Computed values

crystal & space group & theory & electron mean free path λ (300 K) [nm] \\
\hline
SeSn$_3$Ti$_5$ & P6$_3$/mcm & phonons alone in r²SCAN, at 300 K & 4.5 \\
L12 LuAl3 & Pm-3m & phonons alone in PBEsol, at 300 K & 18.6 \\
La2C2I & C2/c & phonons alone in r²SCAN, at 300 K & 5.5 \\
ZrTi2O & Cmmm & phonons alone in PBEsol, at 300 K & 5.5 \\
LiMgGa2 & P4/mmm & phonons alone in PBEsol, at 300 K & 12.1 \\
HfBeB & P63/mmc & phonons alone in PBEsol, at 300 K & 8.6 \\
AsCuSiZr & P4/nmm & phonons alone in PBEsol, at 300 K & 18.1 \\
BaPd$_2$Sn & P6$_3$/mmc & phonons alone in PBEsol, at 300 K & 7.6 \\
AlCsSi & P4/nmm & phonons alone in PBEsol, at 300 K & 9.2 \\
GaHf$_2$SbTe$_2$ & P$\bar{4}$m2 & phonons alone in r²SCAN, at 300 K & 22.3 \\
SrZnSi2 & Cmcm & phonons alone in PBEsol, at 300 K & 7.4 \\
HfAg & P4/nmm & phonons alone in PBEsol, at 300 K & 9.4 \\
In$_5$LuRh & P4/mmm & phonons alone in PBEsol, at 300 K & 11.2 \\
Ge$_2$Ir$_2$Y & I4/mmm & phonons alone in PBEsol, at 300 K & 7.3 \\
As$_2$LuSc & R$\bar{3}$m & phonons alone in PBEsol, at 300 K & 28.5 \\
GaNi$_3$SnZn & P$\bar{6}$m2 & phonons alone in PBEsol, at 300 K & 18.9 \\
CaZr2N3 & Immm & phonons alone in PBEsol, at 300 K & 6.9 \\
AlPPt$_5$ & P4/mmm & phonons alone in PBEsol, at 300 K & 22.6 \\
epsilon-niobium nitride & P6$_3$/mmc & phonons alone in PBEsol, at 300 K & 17.9 \\
Pd$_5$SiSn & P4/mmm & phonons alone in PBEsol, at 300 K & 26.9 \\
Hf1 Tc2 W1 & Fm$\bar{3}$m & phonons alone in r²SCAN, at 300 K & 31.2 \\
BaGaH & R$\bar{3}$m & phonons alone in PBEsol, at 300 K & 7.0 \\
CoGeHSc & P4/nmm & phonons alone in PBEsol, at 300 K & 5.6 \\
NiCuZn & Imm2 & phonons alone in PBEsol, at 300 K & 21.6 \\